Computed values

At the HSE06-D3(BJ)//r²SCAN+rVV10 level, the etch step (*Si)GeH3 + H(g) → *Si• + GeH4(g) (H• breaking the last Ge-Si back bond, from the Ge side; once the site has reacted with 2 H2) on hydrogen-passivated Si0.5Ge0.5(100)-2×1 surface with a single H bonded to every dimer atom (initial Ge coordination: H at 1.53, H at 1.53, H at 1.54, Si at 2.40 Å, bond broken: 2.40 Å, lateral cell area 1.22 nm²) (remark: not checked against measurements; may include the relief of strain in an etched pit; one random arrangement of the alloy) shows an energy of reaction for infinitely separated reactants and products of -1.14 eV, an adsorbed product complex energy with respect to the isolated reactants of -1.51 eV and a desorption energy E_des of the volatile product of 0.37 eV.
At the optB88-vdW//rev-vdW-DF2 level, the step CHNH* → CH* + NH* on the (001) surface of η2-CuAl (b < c < a) with Al/Cu termination (remark: not checked against measurements) shows a ΔE of reaction with adsorbates at infinite separation of 0.04 eV.
According to HSE06-D3(BJ)//r²SCAN+rVV10, the etch step HCl(g) → Cl (on 2 Sr) + H (on 1 OH), with the surface's Sr-O parted (HCl splitting its H-Cl bond, starting over Sr and O) on hydroxylated SrO-terminated (001) surface of tetragonal SrTiO3 with 3.3 Sr–Sr bridging OH/nm² and 3.3 lattice OH/nm² (1.21 nm² surface cell) (remark: not checked against measurements; the surface is metastable, as it has a lower form) has a ΔE_rxn (separated reactants → product) of -1.81 eV and a net energy change ΔE from infinitely separated reactants to the lowest-energy product structure found for the same dissociation (whether or not bonded as in the equation) of -2.22 eV.
At the r²SCAN+rVV10//rev-vdW-DF2 level, Al(CH3)F(a) → Al(CH3)(a) + F(a) on the Pt(111) facet (remark: this method puts whole depositions too far uphill; a bond is so stretched that an adsorbate may be little more than its pieces) shows a ΔE of reaction with adsorbates at infinite separation of 1.98 eV.
At the RPBE//rev-vdW-DF2 level, the reaction CCHCCH(O)CH2CH2CC* → CCCH2CH2CH(C)O* + CHC* on Ir(100) (remark: not checked against measurements) shows a ΔE of reaction with adsorbates at infinite separation of -0.17 eV.
At the optB88-vdW//rev-vdW-DF2 level, the reaction ZrCp2* → Zr(Cp)* + (Cp)* on Al-terminated D023-ZrAl3(110) (remark: this method puts whole depositions too far uphill) shows a ΔE of reaction with adsorbates at infinite separation of -0.47 eV.
At the optB88-vdW//rev-vdW-DF2 level, the elementary step CH3Cl* → CH3* + Cl* at the Al/Ru-terminated (110) surface of RuAl (remark: not checked against measurements) shows a ΔE of reaction with adsorbates at infinite separation of -1.23 eV.
According to RPBE//rev-vdW-DF2, HCHO* → HCO* + H* on Mo(110) already carrying 2.9 × 10¹⁴ (CH3)3CN/cm² (surface cell area 1.75 nm²) (remark: not checked against measurements) has a ΔE of reaction with adsorbates at infinite separation of -0.40 eV.
According to r²SCAN+rVV10, the reaction Si-C + CH3OH → Si-OCH3 + H-C of one molecule with one Si-C bond in organosilicate glass (SiCOH) with CH2 as a quarter of its bridges (modelled as Si32C16O48H32) (at one 1.86 Å bond picked for a low transition state, with the attacked Si bonded to 3 O and 1 C, and the leaving C to 2 H and 2 Si at angles of 108°, 111° and 114° to the bond) (remark: this method missed its lab check on reaction energies; the glass is a bond-switching model) has an energy change on reaction, starting from the free gas and the gas-free glass (negative when favoured) of -0.86 eV.
At the RPBE//rev-vdW-DF2 level, the reaction H2* → 2 H* on Al-terminated Al3Ta(110) precovered with 21.5 H per nm² (surface cell area 1.4 nm²) (remark: not checked against measurements; the layer rearranges into a higher form than its reference, and a lower one may exist; the layer is metastable; the products may have a lower form, or attract) shows a ΔE of reaction with adsorbates at infinite separation of 0.80 eV.
According to optB88-vdW//rev-vdW-DF2, the reaction CH3N(CH3)CH2C(CH2)O* → CH3N(CH3)CHC(CH2)O* + H* on Ni/Si-terminated NiSi(010) (axes b < a < c) (remark: not checked against measurements) has a ΔE of reaction with adsorbates at infinite separation of -0.53 eV.
According to r²SCAN+rVV10, the reaction SiH4 → SiH3* + H* (dissociative adsorption) on bare Ta(110) facet (1.23 nm² surface cell) (remark: not checked against measurements; other bonds change too) has a reaction energy ΔE, separated reactants → product of -4.36 eV.
According to RPBE//rev-vdW-DF2, Ti(C6H6)2(NH3)(ads) → Ti(C6H6)2(ads) + NH3(ads) on mixed-terminated (N/Ti) TiN(100) (remark: this method puts whole depositions too far uphill) has a ΔE of reaction with adsorbates at infinite separation of -0.75 eV.
According to RPBE//rev-vdW-DF2, SiBrCH3(ads) → CH3(ads) + SiBr(ads) on C54-TiSi2(131), Si/Ti-terminated, Miller indices referred to axes a < b < c (remark: not checked against measurements) has a ΔE of reaction with adsorbates at infinite separation of 0.69 eV.
According to r²SCAN+rVV10//rev-vdW-DF2, the reaction CH3CH2I* → CH2CH2I* + H* on Rh(111) precovered with 1.3 hfac per nm² (1.57 nm² cell, hfac: hexafluoroacetylacetonate) (remark: not checked against measurements; an adsorbed state may be short-lived; the slab's lower magnetic state isn't used) has a ΔE of reaction with adsorbates at infinite separation of 0.09 eV.
According to RPBE//rev-vdW-DF2, the elementary step Hf(NH3)Cl* → Hf(NH3)* + Cl* at the Hf/N-terminated (100) surface of HfN (remark: this method puts whole depositions too far uphill) has a ΔE of reaction with adsorbates at infinite separation of 0.49 eV.
At the r²SCAN+rVV10 level, the reaction GaCH3* → Ga* + CH3* (decomposition of an adsorbed fragment; the group's CH3 moves to a surface Ge atom that is two bonds from its site) bridging the two atoms of one dimer (Ge and Ge) on clean Ge(001)-(2×1) apart from the reaction site (2.56 nm² surface cell) (remark: not checked against measurements; the initial surface has a lower form; the surface rearranged as it relaxed) shows a reaction energy ΔE of -0.88 eV.
According to optB88-vdW//rev-vdW-DF2, the decomposition of adsorbed SiF3 to adsorbed SiF2 and adsorbed F on silicon-terminated HfSi(210) (indexed with b < c < a) (remark: not checked against measurements) has a ΔE of reaction with adsorbates at infinite separation of 0.00 eV.
According to ωB97M-V//r²SCAN+rVV10, the reaction O-H* + O-Fe(C5H5)* → (O)2Fe* + CpH (later ligand exchange; following O-H* + FeCp2 → O-Fe(C5H5)* + CpH; the grafted Fe is bonded to one O and one OH of the surface) on amorphous SiO2 with 4.1 OH per nm² (1.45 nm² cell) (remark: not checked against measurements; its electronic state is in doubt; may be largely strain; one patch of a glass that a learned potential made) has a reaction energy ΔE_r to the isolated products of 0.96 eV.
According to optB88-vdW//rev-vdW-DF2, the reaction AlH(CH3)2Cl* → AlH(CH3)Cl* + CH3* on Al/Cu-terminated θ-CuAl2(101) (remark: this method puts whole depositions too far uphill; a bond is so stretched that an adsorbate may be little more than its pieces) has a ΔE of reaction with adsorbates at infinite separation of -0.06 eV.
At the HSE06-D3(BJ)//r²SCAN+rVV10 level, the etch step *OH + *OH → *O + H2O(g) (H2O forming from OH and a neighbouring OH; once the site has reacted with 2 HCl) on clean bixbyite In2O3(111) surface (1.78 nm² surface cell) (remark: not checked against measurements; the initial surface may have a lower form) shows an energy of reaction to form the isolated products of 2.66 eV.
At the HSE06-D3(BJ)//r²SCAN+rVV10 level, the reaction O-ZnCl* + H2O → O-Zn(OH)* + HCl (co-reactant's ligand exchange; following O-H* + ZnCl2 → O-ZnCl* + HCl; the grafted Zn is bonded to one O and one OH of the surface) on hydroxylated wurtzite ZnO(0001) facet with bridging OH groups at a density of 5.6 per square nanometre (1.08 nm² supercell) (remark: not checked against measurements; other bonds change too; the polar slab has an unscreened field; the reference surface relaxed to a lower form; the surface rearranged as it relaxed) shows an energy of reaction ΔE_r (reactants and products both separated) of 1.14 eV.
According to HSE06-D3(BJ)//r²SCAN+rVV10, the reaction O-H* + O-TaCl4* → (O)2TaCl3* + HCl (later ligand exchange; following O-H* + TaCl5 → O-TaCl4* + HCl; the grafted Ta is bonded to one O of the surface; one surface proton has also moved) on OH-covered a-Ta2O5 with 4.7 OH nm⁻² (1.27 nm² surface cell) (remark: not checked against measurements; may be largely strain; one patch of a glass that a learned potential made) has a reaction energy ΔE_r to the isolated products of 0.55 eV and a ΔE(ads. products), pre-desorption reaction energy of 0.64 eV.
According to rev-vdW-DF2, SiH2I2(ads) → SiH2I(ads) + I(ads) on Si-terminated Mo3Si(110), CO-precovered at 3.0 nm⁻² (surface cell area 1.35 nm²) (remark: not checked against measurements; it may split as it lands; an adsorbed state may be short-lived) has a ΔE of reaction with adsorbates at infinite separation of -0.46 eV.
At the HSE06-D3(BJ)//r²SCAN+rVV10 level, the ligand transfer F* + BCl3 → Cl* + BFCl2, which hands Cl to a top In atom (originally bonded to 6 F; already with 2 Cl in place of as many F) on InF3(01-12) (1.17 nm² surface cell) (remark: not checked against measurements; a state may be metastable) shows a ΔE_r between separated reactants and separated products, surface in its lowest-lying structure found of -0.57 eV.
According to r²SCAN+rVV10, the etch step *RuO3 + *F → RuO3F(g) (the Ru is an adatom, and takes F from the terrace) on Ru(10-10) with 4.4 F per nm² on its terrace (0.92 nm² cell) (remark: not checked against measurements; r2SCAN+rVV10's magnetism here may be an artefact; the open-shell product is less sure) has an overall reaction energy to the desorbed products of 6.82 eV.
At the rev-vdW-DF2 on r²SCAN+rVV10 geometries level, the reaction B-N + HBr → B-Br + H-N of one molecule with one B-N bond in a-BN (sp²) (for one 1.45 Å B–N bond chosen for its low-energy transition state, attacked B coordinated by 3 N, leaving N by 3 B, B–N–B angles 112° and 115° to that bond) (remark: the same calculation in r2SCAN+rVV10 missed its lab check on reaction energies; the glass is a bond-switching model; the molecule splits at another bond first; the attacked bond doesn't fully break) shows an energy change on reaction, starting from the free gas and the gas-free glass (negative when favoured) of -0.93 eV.
According to optB88-vdW//rev-vdW-DF2, the reaction Al(CH3CH(CH2)CH3)(iPr-amd)* → Al(iPr-amd)* + CH3CH(CH2)CH3* on Al-terminated NiAl(100) (iPr-amd: N,N'-diisopropylacetamidinate) (remark: this method puts whole depositions too far uphill) has a ΔE of reaction with adsorbates at infinite separation of 0.00 eV.
According to RPBE//rev-vdW-DF2, the reaction HCO* → CH* + O* on Si/Ti-terminated Ti5Si3(0001) (remark: not checked against measurements; the program warned about an electronic state; an adsorbed atom has sunk below the surface) has a ΔE of reaction with adsorbates at infinite separation of -2.16 eV.
At the r²SCAN on r²SCAN+rVV10 geometries level, the reaction La-O + H2 → La-H + H-O of one molecule with one La-O bond in La2Si2O7 in the amorphous state (at one 2.36 Å bond selected for low transition-state and product energies, attacked La coordinated by 7 O, leaving O by 3 La, La–O–La angles of 109° and 110° to the breaking bond) (remark: the same calculation in r2SCAN+rVV10 missed its lab check on reaction energies; a learned potential made the glass; other bonds change too; the search is unsure in glasses with a metal; the attacked bond doesn't fully break) shows an energy change on reaction, starting from the free gas and the gas-free glass (negative when favoured) of -0.09 eV.
At the HSE06-D3(BJ)//r²SCAN+rVV10 level, the ligand transfer F* + SiI4 → I* + SiFI3, which hands I to a top Hf atom (originally bonded to 6 F) on HfF4(100) (1.52 nm² surface cell) (remark: not checked against measurements; the product has a lower form) shows a reaction energy at infinite separation of both reactants and products of 0.24 eV and a desorption energy of the volatile product of 0.96 eV.
At the optB88-vdW//rev-vdW-DF2 level, the reaction SiH2I2* → SiH2I* + I* on Si-terminated CoSi2(111) precovered with 2.7 Me-amd per nm² (1.49 nm² cell, Me-amd: N,N'-dimethylacetamidinate) (remark: not checked against measurements; the layer rearranges into a lower form than its reference; an adsorbed state may be short-lived; the layer has a lower arrangement that the search missed) shows a ΔE of reaction with adsorbates at infinite separation of -1.65 eV.